Formula & Symmetry & Functional & Result \\
\hline
trigonal LaTiPt$_2$Ge$_2$ & P$\bar{3}$m1 & DFT-r2SCAN & ρλ product along [001] 15.67 10⁻¹⁶ Ω m² \\
tetragonal HfTi$_2$Au & P4/mmm & DFT-PBEsol & bulk modulus 132 GPa \\
tetragonal Fe$_2$Co$_2$PtNi & P4/mmm & PBEsol+DMFT & largest local d moment surviving at long times in the paramagnet 2.504 μ_B; maximum equal-time d-shell moment 2.737 μ_B \\
rhombohedral ScInS$_2$ & R3m & PET-OMAD-S (machine-learned potential) & c$_{44}$ 22.25 GPa; VRH Poisson's ratio 0.270; longitudinal sound velocity v$_l$ (polycrystalline) 4.489 km/s; polycrystalline transverse sound velocity 2.520 km/s; Debye temperature from elastic constants 300.2 K \\